Q: What does rev-vdW-DF2 give for Co(tmeda) adsorbed on Al/Co-terminated CoAl(110) precovered with 5.5 AlCl per nm² (0.91 nm² cell, tmeda: tetramethylethylenediamine) (remark: an adsorbed state may be short-lived)?
A: The smallest bond length between Co of the adsorbate and Al of the surface is 2.41 angstrom, the shortest Co-Co bond length at the adsorbate/surface interface is 2.61 angstrom, the Co–N bond length in the adsorbate is 2.04 angstrom, the longest C–N bond in the adsorbed species is 1.49 angstrom and the carbon–carbon bond length in the adsorbate is 1.52 angstrom.